DFT results

Crystal; Case; Method; Remark; Result
Ga vacancy near the SiO₂ interface on both polar faces of GaN; 6.0 Å into GaN from interface 1, Ga-polarity (0001) face of GaN touching SiO₂, 4 bonds to N; DFT (r2SCAN); "one site in one model; one charge is only metastable; the defect moves or rebonds away from this site; not converged with the cell's size; an unsure charge correction; the same calculation in HSE06 missed its lab check"; thermodynamic charge transition level ε(+4/+3) referenced to the GaN valence band maximum -0.31 eV
V_Ga near the Al₂O₃/GaN(0001) interface; 0.8 Å from the Al₂O₃/Ga-face GaN(0001) interface (interface 1), on the GaN side; DFT (r2SCAN); "one site in one model; a metastable level in HSE06; the defect moves or rebonds away from this site; includes a wider rearrangement of the stack; a broken-symmetry spin state; the same calculation in HSE06 missed its lab check"; thermodynamic charge transition level ε(+1/0) referenced to the GaN valence band maximum 1.06 eV
interstitial H near the interface of Si3N4 on the polar faces of GaN; 2.7 Å into the amorphous Si3N4 from interface 1, the Ga face, (0001), of GaN against Si3N4, bonded to 1 N at charge +2, bonded to 1 Si at charge -1; hybrid DFT (HSE06); "one site in one model; a metastable level; the H stays a proton, with its electrons on the stack's own atoms; its depth differs with its charge; this method missed its lab check"; "thermodynamic charge transition level ε(0/-1) referenced to the GaN valence band maximum 2.59 eV; E_c − E(0/-1), GaN 0.62 eV; (0/-1) charge transition level above the VBM of amorphous Si₃N₄ 2.14 eV; depth of the (0/-1) defect level below the conduction band edge of amorphous Si₃N₄ 2.31 eV"